At the HSE06@PBE level, an isolated sheet of SnGeS$_{2}$ shows an ionization potential of 5.23 eV.
According to PBEsol, a neutral In-on-Al antisite in Cu2InAlO4 in P2/m (32-atom cell) has a mean outward shift of the defect site's first shell of neighbours of 0.203 Å and a largest shift of a host atom of 0.229 Å.